We ran r2SCAN meta-GGA on Hf3Be in P63/mmc (remark: doubtful: it includes the strain energy of another functional's geometry) and found that its energy of mixing from Be and Hf in the P63/mmc structure is 139.8 meV/atom.